Computed values

r²SCAN+U run on FeKO4Pt (P21/m, no. 11) finished: E_form = -1.4 eV atom⁻¹
Boltzmann equation in PET-MAD, on a structure that the potential relaxed and DFT didn't run on CuO2Y (R-3m, no. 166), temperature: 300 finished: orientationally averaged κph at T = 300 K from the BTE with MLIP force constants = 21.30 W/mK, lattice contribution to the thermal conductivity at 300 K, maximum over all directions (Boltzmann transport, machine-learnt potential) = 24.75 W/mK, MLIP-BTE phonon thermal conductivity at 300 K, minimised over all directions = 19.57 W/mK, κph anisotropy ratio (max/min, 300 K, MLFF + BTE) = 1.26, isotopically pure mean κL at 300 K (MLIP, BTE) = 21.51 W/mK, average phonon linewidth as a percentage of frequency at 300 K from a BTE calculation with a machine learning potential (MLP) = 1.68 %
DFT-r2SCAN run on AuS2V (P63/mmc, no. 194) finished: mass per unit volume = 7.55 g cm⁻³, decomposition energy ΔEd (compound minus competing phases) = -20 meV per atom, cohesion energy = 4.34 eV atom⁻¹
DFT-r2SCAN run on BiInPt4Te2 (P-6m2, no. 187) finished: total magnetic moment per atom = 0.0 Bohr magnetons per atom
DFT-r2SCAN run on O6Sr3W (R-3c, no. 167) finished: G = 47 GPa, elastic modulus = 122 GPa
r²SCAN+rVV10 run on HgCd3S4 (P-43m) finished: total magnetic moment per atom = 0.0 Bohr magnetons per atom
DFT-r2SCAN run on Cd15Nd4S21 (P31m, no. 157) finished: mean atomic volume = 26 Å^3/atom
Boltzmann equation in the hybrid HSE06, with Li's mass set to 63.5 run on Li2NiGeO4 (C2/m), temperature: 300, mass of: Li, mass: 63.5 (remark: without scattering by spins) finished: b-axis lattice thermal conductivity κ_lat at 300 K with mass substitution on one element (HSE06, phonon BTE) = 7.49 W/mK, c-axis κL at 300 K (HSE06, phonon BTE, one element's mass modified) = 5.85 W/mK